First-principles data

- ZrSe2Br2 (C2/m), -2.4% biaxial strain in the (001) plane: MS-PBEl calculated direct band gap 1.529 eV